ordered Mg0.5Zn0.5S0.5Se0.5 [No. 156] (uniaxial strain ∥ [0001]: -0.8%) was studied in PBEsol, where its lowest optical phonon at the zone centre (negative if imaginary) equals 38.48 cm⁻¹, its mean electronic relative permittivity equals 5.481 and its long-wavelength refractive index (mean over directions) equals 2.341.
Within HSE06@PBE, ordered Zr0.5Hf0.5O2 [No. 65] is found to have a computed band gap of 5.64 eV.
rubidium iodide [No. 225] (in the unit cell of KI) was studied in RPBE, where its mean electron effective mass equals 0.34 electron masses. Experimentally, unstrained RbI (Fm-3m) has an electron mass of 0.72 m_e (polaron mass, low temperature, cyclotron resonance).
Within rev-vdW-DF2, SnTe4Ti [No. 156] is found to have a volume of 29.8 Å³ per atom.
CrHfMo2 [No. 10] was studied in LDA, where its volume equals 15.1 Å³ per atom.
Within MACE-MPA-0 (machine-learned potential), SnCdZn2O4 [Pm] is found to have a lowest optical phonon at the zone centre (negative if imaginary) of 57.50 cm⁻¹.
B2 CoTi [No. 221] was studied in PBE, where its density of states within about 0.2 eV of the Fermi level equals 0.859 states/eV per atom, its mean Fermi velocity equals 3.541 10⁵ m/s, its spin polarisation near the Fermi level equals 48.46 % and its largest spin moment on one atom equals 1.015 μB.
Within HSE06@PBE, Bi2Ge2SeTe4 [No. 8] is found to have a computed smallest direct gap of 0.443 eV.
Within SevenNet-0 (machine-learned potential), ordered Mg0.375Zn0.625O [No. 156] (uniaxial strain ∥ [1-100]: +2%) is found to have a volume of 12.4 Å³ per atom.
Within r2SCAN, KMnO6Si2 [No. 15] is found to have a net magnetic moment of 0.40 μB per atom.
InO4TlZn [No. 160] was studied in PBE0, where its computed band gap equals 1.84 eV.
Ag2CeMg4Pt [No. 166] (uniaxial strain ∥ [11-20]: -0.5%) was studied in PET-OMat-S (machine-learned potential), where its energy relative to the unstrained cell equals 0.088 meV/atom and its uniaxial stress, positive in tension equals -0.240 GPa.